First-principles data

According to transition-state theory on ωB97M-V//r2SCAN+rVV10, the reaction [C6H5S]* + HfCp(NMe2)3 → NMe2* + [C6H5S]Hf(C5H5)(NMe2)2 (HfCp(NMe2)3 = (cyclopentadienyl)tris(dimethylamido)hafnium) at a full inhibitor layer of benzenethiol (bound by PhSH + NH2* → C6H5S* + NH3; 3.4 per nm²) on amorphous Si3N4 with 4.3 NH2 and 4.3 NH per nm² (1.16 nm² cell, gas at 10 Pa) (remark: not checked against measurements; from a constrained structure, not a true saddle; its edge-sharing tetrahedra may be unusually reactive; one patch of a glass that a learned potential made; the slab has a lower form; with estimated vibrations) has an Arrhenius activation energy E_a with the adsorbed state as initial state, T = 250 °C of 5.64 eV, a log10 of the first-order rate constant for reaction of the adsorbed species, in s⁻¹, at 250 °C of -43.4 and a log10 of the reactive sticking coefficient at 250 °C of -55.0.
At the transition-state theory on r2SCAN+rVV10 level, the reaction [C6H5N]H* + Hf(NMe2)4 → [C6H5N]Hf(NMe2)3* + HNMe2 (Hf(NMe2)4 = tetrakis(dimethylamido)hafnium) at a full inhibitor layer of aniline (bound by aniline → C6H6N* + ½ H2; 2.6 per nm²) on clean Mo(110) (1.54 nm² cell, gas at 10 Pa) (remark: not checked against measurements; with estimated vibrations) shows an Arrhenius activation energy E_a with the adsorbed state as initial state, T = 250 °C of 1.21 eV, a log10 of the first-order pre-exponential factor for reaction of the adsorbed species in s⁻¹ at 250 °C of 9.1, a log10 of the first-order rate constant for reaction of the adsorbed species, in s⁻¹, at 250 °C of -2.5, a log10(k_−1/s⁻¹) for the reverse step at 250 °C of 1.4 and a log10 of the reactive sticking coefficient at 250 °C of -14.1.
According to transition-state theory on optB88-vdW//r2SCAN+rVV10, the reaction O-H* + Ru(EtCp)2 → O-Ru(EtCp)* + EtCpH (Ru(EtCp)2 = bis(ethylcyclopentadienyl)ruthenium) at a full inhibitor layer of hexamethyldisilazane (bound by SiMe3(NHSiMe3) + H* → SiC3H9* + SiC3H11N; 2.8 per nm²), less one molecule per cell, on amorphous SiO2 with 4.1 OH per nm² (1.45 nm² cell, gas at 10 Pa) (remark: not checked against measurements; one patch of a glass that a learned potential made; the slab has a lower form; with estimated vibrations) has an Arrhenius activation energy E_a with the adsorbed state as initial state, T = 250 °C of 2.19 eV, a log10 of the first-order rate constant for reaction of the adsorbed species, in s⁻¹, at 250 °C of -10.0, a log10(k_−1/s⁻¹) for the reverse step at 250 °C of 5.3, an E_a,des of the gaseous product at 250 °C (Arrhenius) of 1.19 eV, a 250 °C desorption rate constant of the gaseous product, as log10(k/s⁻¹) of 6.3 and a log10 of the reactive sticking coefficient at 250 °C of -19.8.
At the transition-state theory on r2SCAN+rVV10 level, the reaction Ru(tmm)(CO)3 → Ru(tmm)(CO)2* + CO* (Ru(tmm)(CO)3 = tricarbonyl(trimethylenemethane)ruthenium) at a full inhibitor layer of trimethoxy(propyl)silane (bound by Si(nPr)(OMe)3 → SiC5H13O2* + CH3O*; 1.7 per nm²), less one molecule per cell, on bare TiN(100) (1.78 nm² cell, gas at 10 Pa) (remark: not checked against measurements; with estimated vibrations) shows an Arrhenius activation energy E_a with the adsorbed state as initial state, T = 250 °C of 1.07 eV, a log10 of the first-order pre-exponential factor for reaction of the adsorbed species in s⁻¹ at 250 °C of 13.1, a log10 of the first-order rate constant for reaction of the adsorbed species, in s⁻¹, at 250 °C of 2.8, a log10(k_−1/s⁻¹) for the reverse step at 250 °C of 8.0 and a log10 of the forward turnover frequency in s⁻¹ at 250 °C, neglecting the reverse reaction of 2.8.